Calculations on TaAl3 [I4/mmm] (D022 structure, in shear on (001) along [010], other stresses relaxed) with r²SCAN (remark: past the first instability in r2SCAN) yield a shortest Ta–Al bond length at peak stress among bonds present in the unstrained crystal of 2.66 angstrom, a d_max(Ta–Al) at peak stress over pairs that are neighbors at zero strain of 3.57 angstrom, a shortest interatomic distance d(Al–Al) at the highest stress for pairs that were neighbours before straining of 2.62 angstrom and a length of the longest original Al–Al bond at the stress maximum of 3.41 angstrom.